compound & case & method & remark & result \\
\hline
polar o-ZrO₂ with 6.25% of the cations replaced by Al and 1.56% of the O sites left vacant as compensation & (111) film at 0% biaxial strain, one quasi-random Zr30Al2O63 cell, lowest unconstrained path found for polarization reversal in 32 formula units & DFT (PBEsol) & not checked against measurements & polarization switching barrier 23.9 meV per formula unit \\
wurtzite AlN with In on 33.3% of the cation sites & (0001) film at 0% biaxial strain, one quasi-random Al32In16N48 cell, uniform polarization reversal through the layered hexagonal structure & HSE06 on r2SCAN+rVV10 geometries & not checked against measurements & polarization switching barrier 517.5 meV per formula unit \\
wurtzite GaN with Mg on 4.17% of the cation sites and Ti on 4.17% of the cation sites & stress-free, one quasi-random Ga44Mg2Ti2N48 cell, uniform polarization reversal through the layered hexagonal structure & DFT-LDA & not checked against measurements & polarization switching barrier 417.4 meV per formula unit; end-point energy difference of the switching path (final minus initial) at fixed dopant arrangement 0.8 meV per formula unit; spontaneous polarization P_s (half the switched charge along c) 135.1 μC/cm² \\
polar o-Hf₀.₅Zr₀.₅O₂ with 6.25% of the cations replaced by Sc and 1.56% of the O sites left vacant as compensation & (111) film at 0% biaxial strain, one quasi-random Hf15Zr15Sc2O63 cell, uniform polarization reversal with the polar and spacer layers swapping roles & r2SCAN meta-GGA & not checked against measurements & polarization switching barrier 52.6 meV per formula unit; end-point energy difference of the switching path (final minus initial) at fixed dopant arrangement 12.4 meV per formula unit; spontaneous polarization P_s (half the switched charge along c) 48.4 μC/cm² \\